| Compound | Symmetry | Case | Theory | Remark | Energy of substitution [eV] |
|---|---|---|---|---|---|
| WMo | C2/m | Ta_W center (next to 4 Mo and 4 W), site fraction 1/12 | r2SCAN meta-GGA | - | -0.5 |
| inverse spinel magnesium gallate | Imma | Zn_Ga center (4-fold site), site fraction 1/16 | DFT-LDA | doubtful: it includes the strain energy of another functional's geometry | 3.2 |
| SnSi3O8 | Pmmm | Sb_Si center (site 1 of 3), site fraction 1/9 | MACE-MPA-0 (machine-learned potential) | - | 5.0 |
| ZrO2 | P42/nmc | Sc substituting for Zr, 1 in 8 | MACE-MPA-0 (machine-learned potential) | - | 1.7 |
| BiSb5Te6 | P3m1 | I substituting for Te (site 1 of 6), 1 in 18 | PBE+D3 | doubtful: it includes the strain energy of another functional's geometry | -0.1 |
| HfZrTi2Si8 | Cm | Ta_Ti center, site fraction 1/4 | MACE-MPA-0 (machine-learned potential) | - | 0.6 |
| Li2CdZnP2 | R3m | Pd_Zn center, +2% biaxial strain in the (0001) plane (cubic {111}), 1 in 4 substituted | PET-OMAD-S (machine-learned potential) | - | 0.6 |
| Cd2SSe | P-4m2 | Sb_Se center, site fraction 1/8 | DFT-LDA | doubtful: it includes the strain energy of another functional's geometry | 2.3 |